With QSGW with the vertex, we obtain for chlorargyrite (AgCl) a vertex-corrected QSGW direct band gap of 5.08 eV. In the lab, it shows a smallest direct gap of 5.15 eV (single crystal, direct transition at zone centre).